First-principles data

crystal  space group  theory  magnetic moment [μB per atom]
hexagonal GdH9Re  P63/mmc  DFT-r2SCAN  0.00